Calculated properties

We ran GFN1-xTB (tight binding) on Al₄NPAs₂ (P4̄2m, No. 111) (-2% biaxial strain in the (001) plane) and found that its volume is 18.5 Å³/atom. We ran DFT-r2SCAN on the Co-Ag-Sn compound CoAgSn₄ (P4/mmm, No. 123) (on the lattice of CoCuSn4) (remark: without LO-TO splitting) and found that its top zone-centre optical mode is 201 1/cm. We ran r2SCAN+D3(BJ) on BTe (R-3m) and found that its calculated band gap Eg is 1.58 eV. When Cu₂GaGe₃ (copper gallium germanide) (P4̄m2, No. 115) is calculated with WC, the average DOS within approximately ±0.2 eV of the Fermi level is 0.274 states/eV per atom. When Ga₂Al₄AsSb₅ (P3m1, No. 156) is calculated with DFT-HSE06, the calculated band gap Eg is 0.92 eV. When B2 TiCo (Pm3̄m, No. 221) (+6.75% shear strain between [001] and [110]) is calculated with DFT-r2SCAN, the softest optical mode frequency at q = 0 (negative if unstable) is 225.2 1/cm. When Mg₂Al₂S₃Te₂ (P3̄m1, No. 164) (at 3 GPa) is calculated with r2SCAN+D3(BJ), the softest optical mode frequency at q = 0 (negative if unstable) is 38.41 1/cm. We ran PET-OMat-S (machine-learned potential) on epsilon1-Cu₃Ge and found that its softest optical mode frequency at q = 0 (negative if unstable) is 100.4 1/cm. We ran MACE-MPA-0 (machine-learned potential) on ordered ZnGe₀.₅Si₀.₅Sb₂ (I4̄, No. 82) and found that its Voigt–Reuss–Hill shear modulus is 17.28 GPa, its VRH Young's modulus is 46.39 GPa, its elastic modulus C11 is 61.81 GPa, its elastic modulus C12 is 43.01 GPa, its elastic modulus C13 is 42.11 GPa and its elastic modulus C33 is 62.68 GPa. When VSeCl (C2/m, No. 12) (on the lattice of VSCl) is calculated with rVV10 (remark: without LO-TO splitting), the top zone-centre optical mode is 380 1/cm. We ran BLYP on CaPdAg4 (F-43m) and found that its average DOS within approximately ±0.2 eV of the Fermi level is 0.286 states/eV per atom. When MoN (molybdenum nitride) (P6₃/mmc, No. 194) (+2.4% biaxial strain in the (11-20) plane) is calculated with DFT-HSE06, the softest optical mode frequency at q = 0 (negative if unstable) is 103.7 1/cm. When the Cu-Sn-Bi compound CuSnBi (F4̄3m, No. 216) is calculated with DFT-PBEsol, the softest optical mode frequency at q = 0 (negative if unstable) is 87.00 1/cm. When Au3Cu (I4/mmm) is calculated with optB88-vdW, the average DOS within approximately ±0.2 eV of the Fermi level is 0.289 states/eV per atom and the average Fermi velocity is 11.25 10⁵ m/s. When the Ag-Mg-Bi compound AgMgBi (C2/m, No. 12) is calculated with DFT-r2SCAN, the average DOS within approximately ±0.2 eV of the Fermi level is 0.081 states/eV per atom. When BaAl₂SiSe₆ (P1, No. 1) is calculated with SOGGA11, the orientationally averaged electronic relative permittivity εr,∞ is 5.871 and the direction-averaged n(0) is 2.423. We ran DFT-r2SCAN on Ag₂ZnGeTe₄ (I4̄, No. 82) and found that its volume is 30.5 Å³/atom. When Mg2Sn2P3As (C2) (+1.5% biaxial strain in the (001) plane) is calculated with SOGGA, the strain energy per atom is 3.028 meV atom⁻¹ and the average of the two in-plane principal stresses (tension taken as positive) is 1.286 GPa. When FrCsTiCl₆ (francium cesium titanium chloride) (F4̄3m, No. 216) is calculated with r2SCAN+D3(BJ), the volume is 30.3 Å³/atom. We ran HSEsol+SOC on the Zr-Cd-Ga compound Zr₄CdGa (I422, No. 97) and found that its softest optical mode frequency at q = 0 (negative if unstable) is 101.7 1/cm. We ran DFT (LDA) on FrNiH (francium nickel hydride) (Cmcm, No. 63) and found that its average DOS within approximately ±0.2 eV of the Fermi level is 0.528 states/eV per atom. We ran DFT-r2SCAN on the Ti-Rh compound TiRh₂ (Cmmm, No. 65) and found that its distance from Rh to its farthest first-shell neighbor is 2.844 angstrom. We ran DFT-PBEsol on InAlAsBi (P2221) and found that its K0 is 49 GPa. When ordered TlCd₀.₅Zn₀.₅F₃ (P4/mmm, No. 123) (at 4 GPa) is calculated with HSE06+BSE, the refractive index n at 589 nm with electron-hole interaction is 1.955.